PET-MAD corrected by r2SCAN, by heating in classical dynamics predicts that CaZrN2 (space group I41/amd) (temperature: 1600) has a temperature of the first symmetry change of the time-averaged structure in molecular dynamics with a DFT-corrected potential of 700 K.

PET-OMat corrected by r2SCAN, by heating in classical dynamics gives MnHfF6 (space group Fm-3m) a temperature of the first symmetry change of the time-averaged structure in molecular dynamics with a DFT-corrected potential of 125 K.

PET-OMat corrected by r2SCAN, by heating in classical dynamics gives AlCrF6 (space group Fm-3m) a temperature of the first symmetry change of the time-averaged structure in molecular dynamics with a DFT-corrected potential of 75 K.